HSE06 run on vacant O site in amorphous In–Ga–Zn oxide (In:Ga:Zn = 5:1:3), 21 sampled electron trap sites, EF at the CBM (remark: a learned potential made the glass; not checked against measurements) finished: site fraction with stable q = +2 = 95 %, site fraction with stable q = 0 = 5 %
HISS run on V_O in a-In-Si-O (In:Si = 14:1), 19 sampled electron trap sites, EF at the CBM (remark: a learned potential made the glass; not checked against measurements) finished: site fraction with stable q = +2 = 79 %, site fraction with stable q = 0 = 21 %